potassium hexafluoropalladate(IV) (K2PdF6) in P-3m1, No. 164, neutral F monovacancy, 27-atom cell | r²SCAN+rVV10 | net μ_spin per cell: 1 μB | highest spin magnetic moment among all atomic sites: 0.558 μB
Ga6AlP5As2 in Cm, neutral As vacancy (site 2 of 2), 42-atom cell | r2SCAN | net μ_spin per cell: 1 μB | highest spin magnetic moment among all atomic sites: 0.183 μB